Computed values

crystal  symmetry  case  method  volume per atom [Å^3/atom]
orthorhombic Mg3SSe2  Immm, no. 71  at 5 GPa  PBEsol  18.1